Ce$_{2}$(CN$_{2}$)NBr (Cmmm); HSE; calculated E$_{g}$ 1.95 eV
Sr$_{8}$CoMn$_{2}$N$_{8}$ (C2/m); HSE; calculated E$_{g}$ 0.00 eV
Sr$_{3}$Po$_{2}$Se (P-3m1); r2SCAN+rVV10; calculated E$_{g}$ 1.83 eV
ZnNiF$_{4}$ (C2/c); HSE; calculated E$_{g}$ 5.81 eV
CaScPt (P4/nmm); r²SCAN; calculated E$_{g}$ 0.00 eV
K2NiF4-type Rb$_{2}$MgF$_{4}$ (I4/mmm); HSE; calculated E$_{g}$ 8.60 eV
hexagonal K$_{3}$Sb; r2SCAN+rVV10; calculated E$_{g}$ 0.79 eV; vs experiment: band gap = 1.1 eV (hexagonal, n-type photocathode)
In2AlAsSe3 (Cm); HSE; calculated E$_{g}$ 1.37 eV
LaAgAuIn (F-43m); r²SCAN; calculated E$_{g}$ 0.00 eV
CsScH2As2O8 (P-1); HSE; calculated E$_{g}$ 6.10 eV
C$_{24}$H$_{24}$CuN$_{6}$O$_{14}$S$_{2}$ (P-1); r2SCAN+rVV10; calculated E$_{g}$ 1.84 eV
HgSnCl$_{2}$ (R-3m); HSE; calculated E$_{g}$ 1.99 eV